Relaxed structures from a DFT study of Be on Ga's site at the Ga core of the 90° Shockley partial in GaSb (F-43m)

They can include metastable forms and reference structures, such as a clean host or a free molecule. Learned potentials proposed many of the starting structures, and made any amorphous part.

The defect in the dipole's cell (BeGa287Sb288, charge +1), relaxed in r2SCAN:
576
Lattice="21.2393 -21.3152 0.0118 23.7565 21.3152 -0.032 0 0 17.3492" pbc="T T T"
Sb 22.123 -18.206 0.021
Ga 24.597 -17.305 0.023
Sb 16.974 -14.638 0.014
Sb 24.486 -14.649 0.013
Ga 19.483 -13.748 0.016
Ga 26.95 -13.714 0.007
Sb 11.882 -11.099 0.023
Sb 19.444 -11.086 0.008
Sb 26.919 -11.073 -0.001
Ga 21.953 -10.205 0.005
Sb 21.985 -7.545 0
Ga 24.492 -6.654 -0.003
Ga 31.92 -6.701 0.012
Ga 9.32 -6.615 0.021
Sb 31.968 -4.05 0.011
Sb 24.611 -3.993 -0.007
Sb 9.242 -3.943 0.027
Ga 4.154 -3.103 0.026
Ga 1.24 0.452 0.046
Be 15.635 0.718 0.016
Sb 8.26 3.115 -0.002
Sb 22.85 3.105 -0.014
Sb 38.351 3.062 0.007
Ga 25.375 4.015 -0.011
Ga 40.847 4.018 -0.006
Sb 33.096 6.603 0.023
Sb 18.046 6.665 -0.01
Sb 25.498 6.671 -0.007
Ga 20.536 7.549 -0.013
Ga 35.627 7.52 -0.004
Ga 28.022 7.552 0
Sb 20.567 10.199 -0.004
Sb 28.066 10.216 -0.002
Ga 15.611 11.048 0.02
Ga 23.055 11.102 -0.011
Ga 30.585 11.102 0.014
Sb 23.023 13.76 -0.011
Sb 30.567 13.776 -0.001
Ga 18.057 14.573 -0.018
Ga 25.516 14.654 -0.01
Sb 25.414 17.313 -0.015
Ga 20.406 18.182 -0.015
Sb 3.789 -0.447 0.121
Ga 8.718 0.456 0.118
Ga 33.072 3.91 0.068
Sb 15.585 13.683 0.064
Ga 34.468 -3.261 0.186
Sb 34.988 -0.682 0.694
Ga 11.98 0.723 1.839
Sb 37.626 -0.657 1.919
Sb 13.231 -3.886 2.029
Sb 30.623 -11.084 2.144
Ga 13.17 -6.575 2.107
Ga 15.84 -3.033 2.114
Sb 31.105 -0.498 2.116
Sb 16.215 -0.385 2.07
Sb 23.727 -0.445 2.138
Ga 18.779 0.437 2.145
Ga 26.278 0.463 2.085
Ga 42.518 0.472 2.144
Sb 19.117 3.089 2.14
Sb 26.632 3.108 2.144
Sb 11.8 3.315 2.092
Ga 21.623 3.995 2.15
Ga 7.027 4.065 2.142
Ga 14.324 4.072 2.119
Sb 14.342 6.703 2.146
Ga 9.405 7.608 2.102
Sb 18.39 -18.192 2.182
Ga 20.879 -17.291 2.188
Sb 20.752 -14.64 2.18
Sb 28.185 -14.614 2.16
Ga 15.657 -13.797 2.183
Ga 23.243 -13.753 2.178
Sb 15.652 -11.108 2.174
Sb 23.201 -11.099 2.17
Ga 33.127 -10.285 2.155
Ga 10.621 -10.173 2.196
Ga 18.176 -10.21 2.18
Ga 25.689 -10.2 2.171
Sb 33.116 -7.66 2.161
Sb 10.632 -7.476 2.187
Sb 18.214 -7.537 2.18
Sb 25.715 -7.549 2.164
Ga 20.742 -6.659 2.17
Ga 28.208 -6.668 2.157
Sb 5.465 -3.965 2.202
Sb 20.866 -3.996 2.172
Sb 28.303 -4.013 2.156
Ga 38.007 -3.272 2.167
Ga 30.799 -3.155 2.182
Ga 23.393 -3.094 2.159
Ga 7.974 -3.018 2.233
Sb 4.597 3.103 2.182
Ga 36.935 3.858 2.168
Ga 29.204 3.968 2.156
Sb 29.293 6.642 2.159
Sb 36.885 6.567 2.158
Sb 21.752 6.651 2.157
Ga 16.833 7.543 2.162
Ga 31.838 7.501 2.205
Ga 24.253 7.56 2.159
Sb 16.847 10.179 2.182
Sb 24.301 10.22 2.161
Sb 31.866 10.196 2.18
Ga 19.325 11.078 2.164
Ga 26.808 11.116 2.163
Sb 19.289 13.726 2.166
Sb 26.791 13.78 2.161
Ga 21.763 14.632 2.159
Ga 29.3 14.683 2.17
Sb 21.655 17.285 2.151
Ga 24.124 18.192 2.151
Sb 23.781 20.852 2.166
Ga 35.59 -6.815 2.273
Ga 5.111 0.464 2.264
Sb 34.287 3.009 2.29
Sb 35.563 -4.185 2.374
Sb 7.722 -0.348 2.436
Ga 33.55 0.444 2.609
Sb 12.652 -0.451 4.101
Sb 41.233 -0.465 4.249
Ga 29.872 0.448 4.236
Ga 38.657 0.451 4.202
Sb 16.97 -14.652 4.346
Sb 24.479 -14.654 4.348
Ga 19.481 -13.761 4.346
Ga 26.954 -13.761 4.345
Sb 19.447 -11.1 4.341
Sb 26.905 -11.117 4.336
Ga 14.394 -10.168 4.334
Ga 21.955 -10.215 4.338
Ga 29.384 -10.243 4.32
Sb 21.99 -7.557 4.332
Sb 29.381 -7.613 4.326
Sb 14.412 -7.474 4.312
Ga 31.883 -6.849 4.329
Ga 24.492 -6.657 4.33
Ga 16.953 -6.6 4.336
Sb 31.884 -4.232 4.326
Sb 24.61 -4.001 4.322
Sb 17.036 -3.922 4.335
Ga 12.035 -3.068 4.252
Ga 19.612 -3.084 4.328
Ga 27.113 -3.104 4.32
Sb 27.383 -0.451 4.293
Ga 1.259 0.46 4.333
Ga 15.167 0.474 4.332
Ga 22.496 0.456 4.319
Sb 15.436 3.122 4.302
Sb 22.85 3.103 4.314
Sb 38.32 3.095 4.321
Ga 17.937 3.99 4.316
Ga 25.382 4.005 4.311
Ga 40.843 4.004 4.311
Ga 10.613 4.189 4.322
Sb 18.031 6.641 4.332
Sb 25.507 6.669 4.32
Sb 10.636 6.796 4.277
Ga 20.522 7.534 4.325
Ga 35.628 7.503 4.338
Ga 13.134 7.586 4.319
Ga 28.032 7.558 4.322
Sb 13.125 10.212 4.329
Sb 20.559 10.185 4.328
Sb 28.083 10.23 4.326
Ga 23.046 11.093 4.33
Ga 30.606 11.134 4.339
Sb 23.013 13.749 4.328
Sb 30.613 13.822 4.333
Ga 18.057 14.595 4.344
Ga 25.504 14.642 4.326
Sb 25.391 17.298 4.321
Ga 20.414 18.199 4.314
Sb 22.129 -18.203 4.355
Ga 24.602 -17.302 4.362
Sb 11.882 -11.112 4.358
Ga 9.379 -6.526 4.367
Sb 39.221 -4.073 4.36
Sb 9.383 -3.816 4.376
Ga 4.12 -3.115 4.357
Sb 3.773 -0.455 4.361
Sb 19.928 -0.435 4.359
Sb 30.432 3.063 4.352
Sb 8.183 3.234 4.356
Sb 33.09 6.591 4.406
Ga 15.622 11.032 4.36
Sb 15.606 13.658 4.402
Ga 34.293 -3.288 4.539
Ga 33.055 3.896 4.465
Ga 8.793 0.675 4.739
Sb 33.805 -0.695 5.064
Ga 11.035 0.673 5.83
Sb 31.153 -0.67 6.255
Sb 37.672 -0.504 6.436
Ga 42.499 0.456 6.423
Sb 11.811 3.165 6.406
Sb 18.361 -18.206 6.517
Ga 20.857 -17.308 6.522
Sb 20.739 -14.652 6.52
Sb 28.18 -14.605 6.532
Ga 23.233 -13.767 6.519
Ga 15.705 -13.746 6.514
Sb 15.676 -11.075 6.499
Sb 23.19 -11.111 6.511
Sb 30.624 -11.078 6.495
Ga 33.121 -10.256 6.512
Ga 10.621 -10.179 6.527
Ga 18.195 -10.193 6.503
Ga 25.678 -10.218 6.503
Sb 25.698 -7.569 6.5
Sb 33.113 -7.629 6.523
Sb 10.631 -7.483 6.531
Sb 18.227 -7.528 6.489
Ga 20.753 -6.655 6.494
Ga 28.189 -6.705 6.496
Ga 13.167 -6.574 6.505
Sb 28.254 -4.063 6.495
Sb 5.423 -4.008 6.519
Sb 20.874 -3.997 6.481
Sb 13.215 -3.882 6.505
Ga 30.746 -3.271 6.474
Ga 37.967 -3.17 6.508
Ga 7.913 -3.054 6.53
Ga 23.4 -3.097 6.487
Ga 15.809 -3.014 6.536
Sb 23.726 -0.448 6.478
Ga 18.67 0.451 6.548
Ga 26.241 0.48 6.473
Sb 4.582 3.115 6.527
Sb 19.121 3.09 6.493
Sb 26.607 3.121 6.49
Ga 14.294 4.03 6.483
Ga 21.633 3.989 6.485
Ga 29.161 4.004 6.489
Ga 37.041 3.987 6.528
Ga 7.02 4.076 6.549
Sb 21.753 6.649 6.493
Sb 14.328 6.67 6.482
Sb 29.275 6.667 6.501
Sb 36.951 6.655 6.504
Ga 16.819 7.53 6.504
Ga 24.256 7.547 6.49
Ga 31.814 7.54 6.541
Ga 9.409 7.609 6.469
Sb 16.844 10.17 6.527
Sb 24.298 10.206 6.495
Sb 31.856 10.22 6.517
Ga 19.327 11.06 6.498
Ga 26.804 11.094 6.496
Sb 19.302 13.705 6.497
Sb 26.773 13.756 6.494
Ga 21.766 14.644 6.495
Ga 29.278 14.647 6.497
Sb 21.66 17.302 6.489
Ga 24.132 18.206 6.491
Sb 23.81 20.869 6.47
Ga 35.599 -6.802 6.576
Sb 35.571 -4.172 6.646
Sb 7.327 -0.437 6.641
Ga 4.849 0.454 6.578
Sb 34.52 3.061 6.635
Sb 16.063 -0.35 6.687
Ga 35.243 0.489 6.944
Sb 11.04 -0.421 8.288
Ga 30.133 0.452 8.533
Sb 14.447 -7.522 8.648
Ga 11.707 -3.019 8.572
Sb 20.011 -0.461 8.639
Sb 27.545 -0.452 8.574
Sb 41.397 -0.466 8.633
Ga 38.911 0.435 8.556
Ga 22.523 0.46 8.635
Sb 30.468 3.093 8.63
Ga 10.674 4.104 8.59
Sb 10.642 6.728 8.618
Ga 13.127 7.567 8.649
Sb 22.113 -18.207 8.697
Ga 24.584 -17.305 8.7
Sb 16.974 -14.639 8.689
Sb 24.483 -14.649 8.69
Ga 19.483 -13.749 8.689
Ga 26.946 -13.713 8.687
Sb 11.881 -11.101 8.699
Sb 19.444 -11.086 8.679
Sb 26.918 -11.072 8.677
Ga 14.405 -10.201 8.673
Ga 21.953 -10.206 8.677
Ga 29.404 -10.189 8.66
Sb 21.985 -7.546 8.669
Sb 29.425 -7.549 8.669
Ga 24.492 -6.653 8.668
Ga 31.922 -6.704 8.685
Ga 9.3 -6.63 8.699
Ga 16.984 -6.648 8.665
Sb 31.97 -4.052 8.685
Sb 39.213 -4.1 8.654
Sb 9.209 -3.965 8.707
Sb 17.105 -3.986 8.652
Sb 24.61 -3.992 8.66
Ga 4.146 -3.105 8.703
Ga 19.657 -3.109 8.657
Ga 27.12 -3.093 8.658
Ga 1.229 0.451 8.722
Sb 8.262 3.111 8.677
Sb 22.852 3.105 8.658
Sb 38.352 3.061 8.682
Sb 15.521 3.239 8.671
Ga 33.071 3.909 8.741
Ga 25.376 4.013 8.661
Ga 40.848 4.017 8.669
Ga 18 4.061 8.663
Sb 33.095 6.602 8.697
Sb 18.068 6.692 8.672
Sb 25.496 6.669 8.666
Ga 28.019 7.547 8.673
Ga 35.627 7.518 8.671
Ga 20.552 7.568 8.664
Sb 13.125 10.191 8.655
Sb 20.575 10.213 8.672
Sb 28.061 10.21 8.672
Ga 15.611 11.05 8.696
Ga 23.062 11.11 8.664
Ga 30.578 11.093 8.689
Sb 15.586 13.685 8.738
Sb 23.024 13.765 8.664
Sb 30.553 13.762 8.675
Ga 18.058 14.576 8.657
Ga 25.515 14.655 8.665
Sb 25.409 17.312 8.661
Ga 20.409 18.184 8.66
Sb 3.77 -0.45 8.795
Ga 8.57 0.433 8.793
Ga 34.47 -3.261 8.861
Ga 14.94 0.681 8.978
Sb 34.989 -0.682 9.369
Ga 12.67 0.674 10.036
Sb 37.628 -0.657 10.594
Sb 13.233 -3.86 10.689
Ga 26.289 0.465 10.75
Sb 11.881 3.164 10.714
Sb 28.185 -14.619 10.836
Sb 15.652 -11.109 10.85
Sb 23.199 -11.097 10.845
Sb 30.622 -11.084 10.819
Ga 33.125 -10.284 10.833
Ga 25.687 -10.197 10.846
Sb 33.116 -7.659 10.838
Sb 18.216 -7.54 10.848
Sb 25.713 -7.546 10.838
Ga 20.744 -6.663 10.84
Ga 28.205 -6.662 10.834
Ga 13.175 -6.552 10.776
Sb 20.872 -4.001 10.836
Sb 28.3 -4.008 10.83
Ga 38.008 -3.271 10.842
Ga 23.398 -3.094 10.828
Ga 15.864 -3.046 10.801
Sb 31.099 -0.497 10.788
Sb 23.745 -0.445 10.793
Ga 18.915 0.45 10.84
Ga 42.523 0.472 10.826
Sb 19.153 3.104 10.831
Sb 26.634 3.111 10.818
Ga 36.934 3.857 10.843
Ga 21.648 4.005 10.831
Ga 29.205 3.969 10.83
Ga 7.021 4.057 10.809
Ga 14.29 4.159 10.801
Sb 29.294 6.644 10.834
Sb 36.884 6.566 10.833
Sb 21.764 6.659 10.833
Sb 14.355 6.765 10.836
Ga 9.406 7.607 10.774
Ga 16.851 7.567 10.842
Ga 24.261 7.565 10.835
Sb 24.304 10.223 10.837
Ga 19.334 11.091 10.841
Ga 26.809 11.116 10.839
Sb 19.294 13.736 10.842
Sb 26.788 13.778 10.837
Ga 21.768 14.638 10.835
Ga 29.295 14.679 10.847
Sb 21.658 17.29 10.828
Ga 24.126 18.196 10.83
Sb 18.388 -18.193 10.86
Ga 20.876 -17.292 10.866
Sb 20.75 -14.639 10.856
Ga 15.657 -13.798 10.858
Ga 23.241 -13.752 10.854
Ga 10.623 -10.167 10.871
Ga 18.177 -10.212 10.851
Sb 10.637 -7.469 10.859
Ga 35.59 -6.814 10.948
Sb 5.456 -3.972 10.879
Ga 30.797 -3.155 10.855
Ga 7.961 -3.029 10.919
Sb 16.424 -0.431 10.86
Ga 5.074 0.46 10.95
Sb 4.588 3.101 10.856
Ga 31.839 7.503 10.88
Sb 16.857 10.197 10.858
Sb 31.868 10.199 10.855
Sb 23.79 20.855 10.854
Sb 35.563 -4.184 11.049
Sb 34.285 3.009 10.964
Sb 7.66 -0.367 11.125
Ga 33.546 0.444 11.281
Sb 12.712 -0.375 12.564
Ga 12.087 -2.97 12.914
Sb 41.232 -0.465 12.926
Ga 29.869 0.449 12.911
Ga 38.657 0.451 12.878
Sb 15.45 3.109 12.933
Ga 10.659 4.136 12.893
Sb 10.65 6.758 12.923
Sb 22.129 -18.203 13.034
Ga 24.601 -17.302 13.037
Sb 16.97 -14.652 13.022
Sb 24.479 -14.654 13.024
Ga 19.48 -13.76 13.022
Ga 26.954 -13.761 13.016
Sb 11.883 -11.108 13.032
Sb 19.446 -11.099 13.015
Sb 26.904 -11.116 13.01
Ga 14.394 -10.161 13.007
Ga 21.954 -10.214 13.013
Ga 29.383 -10.241 12.993
Sb 21.989 -7.555 13.007
Sb 29.379 -7.611 13
Sb 14.415 -7.465 12.981
Ga 31.881 -6.848 13.005
Ga 24.49 -6.654 13.005
Ga 16.964 -6.616 13.013
Ga 9.393 -6.504 13.037
Sb 31.881 -4.231 13.001
Sb 39.221 -4.072 13.036
Sb 24.609 -3.998 12.997
Sb 17.061 -3.946 13.012
Sb 9.423 -3.792 13.04
Ga 4.123 -3.116 13.038
Ga 19.636 -3.095 13.002
Ga 27.112 -3.1 12.996
Sb 20.047 -0.454 13.03
Sb 27.379 -0.447 12.969
Ga 15.206 0.442 13.018
Ga 1.268 0.461 13.028
Ga 22.577 0.457 13
Sb 22.868 3.109 12.997
Sb 30.432 3.065 13.027
Sb 38.319 3.095 12.997
Sb 8.205 3.228 13.011
Ga 17.936 3.99 12.995
Ga 25.394 4.012 12.991
Ga 40.842 4.004 12.988
Sb 18.04 6.642 13.006
Sb 25.515 6.675 12.997
Ga 20.528 7.537 13
Ga 35.628 7.505 13.012
Ga 13.13 7.6 13.005
Ga 28.039 7.564 12.998
Sb 13.121 10.222 13.013
Sb 20.563 10.188 13.003
Sb 28.089 10.237 13.002
Ga 15.621 11.035 13.035
Ga 23.049 11.096 13.006
Ga 30.612 11.143 13.013
Sb 23.015 13.752 13.004
Sb 30.624 13.833 13.007
Ga 18.057 14.596 13.02
Ga 25.506 14.644 13.004
Sb 25.394 17.3 13
Ga 20.413 18.2 12.991
Sb 3.786 -0.454 13.07
Ga 33.054 3.897 13.14
Sb 33.09 6.593 13.081
Sb 15.605 13.661 13.078
Ga 34.291 -3.288 13.214
Ga 8.784 0.661 13.388
Sb 33.8 -0.694 13.738
Ga 11.101 0.739 14.324
Sb 31.149 -0.669 14.931
Sb 11.821 3.2 15.046
Ga 30.743 -3.27 15.149
Sb 37.668 -0.505 15.109
Ga 42.496 0.457 15.102
Ga 14.32 4.005 15.118
Ga 9.418 7.594 15.111
Sb 18.362 -18.204 15.193
Ga 20.859 -17.306 15.2
Sb 20.739 -14.65 15.195
Sb 28.186 -14.607 15.201
Ga 23.233 -13.765 15.194
Ga 15.704 -13.744 15.189
Sb 15.675 -11.072 15.172
Sb 23.189 -11.109 15.186
Sb 30.628 -11.089 15.158
Ga 33.119 -10.252 15.193
Ga 10.626 -10.169 15.201
Ga 18.196 -10.197 15.181
Ga 25.677 -10.216 15.176
Sb 25.696 -7.567 15.175
Sb 33.111 -7.626 15.201
Sb 10.643 -7.47 15.2
Sb 18.231 -7.534 15.171
Ga 20.755 -6.657 15.174
Ga 28.188 -6.704 15.171
Ga 13.177 -6.549 15.171
Sb 28.252 -4.062 15.171
Sb 5.442 -4 15.194
Sb 20.881 -4 15.165
Sb 13.239 -3.852 15.166
Ga 37.965 -3.17 15.184
Ga 7.943 -3.061 15.192
Ga 23.407 -3.097 15.168
Ga 15.848 -3.021 15.208
Sb 23.748 -0.449 15.18
Ga 18.774 0.438 15.178
Ga 26.256 0.482 15.163
Sb 4.598 3.117 15.198
Sb 19.125 3.089 15.169
Sb 26.614 3.125 15.171
Ga 21.634 3.994 15.164
Ga 29.166 4.007 15.167
Ga 37.04 3.988 15.203
Ga 7.037 4.075 15.2
Sb 14.335 6.652 15.152
Sb 21.757 6.651 15.168
Sb 29.279 6.671 15.177
Sb 36.951 6.656 15.179
Ga 16.818 7.531 15.172
Ga 31.817 7.545 15.216
Ga 24.261 7.551 15.167
Sb 16.844 10.17 15.2
Sb 24.302 10.21 15.171
Sb 31.862 10.227 15.191
Ga 19.327 11.059 15.172
Ga 26.808 11.099 15.171
Sb 19.302 13.704 15.172
Sb 26.781 13.761 15.169
Ga 21.765 14.643 15.17
Ga 29.288 14.654 15.17
Sb 21.66 17.301 15.165
Ga 24.132 18.206 15.167
Sb 23.807 20.868 15.153
Ga 35.597 -6.802 15.252
Sb 35.569 -4.172 15.321
Sb 16.202 -0.373 15.306
Ga 4.906 0.462 15.275
Sb 34.519 3.062 15.309
Sb 7.406 -0.437 15.35
Ga 35.239 0.49 15.618
Sb 11.298 -0.365 16.911
Ga 38.905 0.436 17.229
Ga 30.137 0.452 17.214
Ga 10.649 4.132 17.216
Ga 14.405 -10.196 17.346
Ga 29.408 -10.199 17.327
Sb 29.426 -7.556 17.34
Sb 14.446 -7.517 17.318
Ga 16.985 -6.65 17.345
Sb 39.21 -4.102 17.328
Sb 17.111 -3.989 17.337
Ga 19.661 -3.105 17.338
Ga 27.121 -3.094 17.337
Ga 11.756 -3.011 17.265
Sb 20.003 -0.458 17.337
Sb 27.55 -0.453 17.263
Sb 41.389 -0.468 17.306
Ga 22.519 0.459 17.328
Sb 15.466 3.098 17.311
Sb 30.47 3.093 17.307
Ga 17.934 4.028 17.326
Sb 10.642 6.75 17.282
Ga 13.136 7.557 17.313
Sb 13.128 10.183 17.33
